Computed values

Formula  Case  Theory  Remark  Result
polar orthorhombic Hf₀.₅Zr₀.₅O₂ (space group 29) with cation-site Sc at 12.5% and compensating O vacancies on 3.12% of the O sublattice  (001) film at 0% biaxial strain, one quasi-random Hf14Zr14Sc4O62 cell, uniform polarization reversal with the polar and spacer layers swapping roles  r2SCAN+rVV10  -  volume per cation site (TS) 33.43 Å^3; theoretical band-gap energy (at the transition state) 4.3 eV
SiOₓ (amorphous, x = 1.5, cell formula Si₄₄O₆₆)  reaction Si-O + HCl → Si-Cl + H-O of one molecule with one Si-O bond, at one 1.63 Å bond picked as typical, with the attacked Si bonded to 4 O, and the leaving O to 2 Si at an angle of 156° to the bond  rev-vdW-DF2 on r2SCAN+rVV10 geometries  not checked against measurements; the glass is a bond-switching model  energy of the molecular precursor state relative to the gas-phase molecule plus the empty glass -0.02 eV